{"formula": "Pna2_1 CdP2(100) with a P4/nmm ZrSiS(001) overlayer", "xc": "r2SCAN+rVV10 with HSE06 band edges", "remark": "this method failed a lab check: a barrier's change between two metals on one substrate", "electron barrier [eV]": 1.68, "hole barrier [eV]": 0.44}
{"formula": "Pnma PtSi(100) on Pnma MoO3(100)", "xc": "r2SCAN+rVV10 with HSE06 band edges", "remark": "this method failed a lab check: a barrier's change between two metals on one substrate", "electron barrier [eV]": 0.24, "hole barrier [eV]": 2.96}
{"formula": "NbPt2 on α-Ga2O3(0001)", "xc": "r2SCAN with HSE06 band edges", "remark": "this method failed its lab check", "electron barrier [eV]": 0.98, "hole barrier [eV]": 3.64}
{"formula": "Pmn2_1 AgCu2PS4(110) with an Im-3m Na(111) overlayer", "xc": "r2SCAN+rVV10 with HSE06 band edges", "remark": "this method failed a lab check: a barrier's change between two metals on one substrate", "electron barrier [eV]": 0.47, "hole barrier [eV]": 2.03}
{"formula": "NbPd3 on SiGe(110)", "xc": "r2SCAN with HSE06 band edges", "remark": "this method failed its lab check", "electron barrier [eV]": 0.68, "hole barrier [eV]": 0.36}
{"formula": "Ti(0001) on LiYF4(112) (scheelite structure)", "xc": "r2SCAN+rVV10 with HSE06 band edges", "electron barrier [eV]": 3.13}
{"formula": "interface between Ir(111) and rutile-type SiO2(110)", "xc": "r2SCAN+rVV10 with HSE06 band edges", "electron barrier [eV]": 3.30}
{"formula": "R-3c Ga2O3(01-12) with a P-62m Pd2Si(11-21) overlayer", "xc": "r2SCAN+rVV10 with HSE06 band edges", "remark": "this method failed a lab check: a barrier's change between two metals on one substrate", "electron barrier [eV]": 1.05, "hole barrier [eV]": 3.59}
{"formula": "single-layer MoTe2/VSe2", "xc": "r2SCAN+rVV10 with HSE06 band edges", "remark": "this method failed a lab check: a barrier's change between two contacts, against spectra", "electron barrier [eV]": 1.187, "hole barrier [eV]": 0.189}
{"formula": "TiNi on BeTe(110)", "xc": "r2SCAN with HSE06 band edges", "remark": "this method failed its lab check", "electron barrier [eV]": 1.36, "hole barrier [eV]": 1.04}
{"formula": "interface between Ru(0001) and NaTaO3(120)", "xc": "r2SCAN+rVV10 with HSE06 band edges", "electron barrier [eV]": 0.62}
{"formula": "P3_121 GaPO4(0001) with a Pm-3m ScAl3(111) overlayer", "xc": "r2SCAN+rVV10 with HSE06 band edges", "remark": "this method failed a lab check: a barrier's change between two metals on one substrate", "electron barrier [eV]": 1.63, "hole barrier [eV]": 5.09}
{"formula": "Immm LiC(101) with a P4_2/mnm MoO2(100) overlayer", "xc": "r2SCAN+rVV10 with HSE06 band edges", "remark": "this method failed a lab check: a barrier's change between two metals on one substrate", "electron barrier [eV]": 3.66, "hole barrier [eV]": 0.99}
{"formula": "NbNi3 on top of AlGaN2(10-10)", "xc": "r2SCAN with HSE06 band edges", "remark": "this method failed its lab check", "electron barrier [eV]": 1.97, "hole barrier [eV]": 2.21}
{"formula": "Au(111) on TeO2(100) (paratellurite structure)", "xc": "r2SCAN+rVV10 with HSE06 band edges", "electron barrier [eV]": 2.42}
{"formula": "interface between Pb(111) and Ca-ended CaSnO3(010)", "xc": "r2SCAN+rVV10 with HSE06 band edges", "electron barrier [eV]": 0.81}